First-principles data

Tl₂SrPbBr₆ in No. 146
functional: HSE06 hybrid DFT
theoretical smallest direct gap: 4.332 eV

KLiSe in No. 129
functional: DFT (PBEsol)
shear modulus (Hill average): 16.24 GPa
Young's modulus (Hill average): 40.38 GPa
elastic constant C11: 53.05 GPa
elastic constant C12: 10.16 GPa
elastic constant C13: 17.60 GPa